InGaZnO4 (amorphous), O atom (bonded to 2 In, 1 Ga and 1 Zn; 3.01 Å from the defect) at interstitial H (charge +1; as a hydroxyl; nearest metals Ga at 2.6 Å, In at 2.6 Å, Zn at 2.6 Å, Zn at 2.9 Å and Ga at 3.2 Å) by DFT-r2SCAN (remark: such values missed their lab check; a learned potential made the glass; includes a lasting rearrangement of the glass; the sign means little, as η is near 1) => ¹⁷O quadrupolar coupling constant C_Q 3.91 MHz, electric field gradient asymmetry parameter 1